First-principles data

According to MACE-MPA-0 (machine-learned potential), ordered Na$_{0.5}$Li$_{0.5}$NbO$_3$ (R3, No. 146) has a ΔH$_f$ of -2.6 eV atom⁻¹.

According to r²SCAN, Ag3Bi2SbS6 (P-3m1) (remark: doubtful: it includes the strain energy of another functional's geometry) has a ΔH$_f$ of -0.3 eV atom⁻¹.

At the PBE+D4 level, Sb7GaAs8 (Pm) shows a ΔH$_f$ of 0.0 eV atom⁻¹.

At the r²SCAN+D4 level, Cd$_3$Se$_3$O$_{10}$ (P2$_1$, No. 4) (remark: doubtful: it includes the strain energy of another functional's geometry) shows a ΔH$_f$ of -1.1 eV atom⁻¹.